With r2SCAN+U, we obtain for the (111) surface of Rb2KFeF6 (space group Fm-3m) (ending in half a plane of K over Rb, from the bulk band edges) an ionization potential (IP) of 5.2 eV.